Formula, Space group, System, Functional, M_tot per cell [Bohr magnetons], Maximum atom-resolved spin moment [Bohr magnetons]
Sr2SnO4, "P4_2/ncm, #138", "Ir at the Sr position, 1 out of 8", PBEsol, 1, 0.417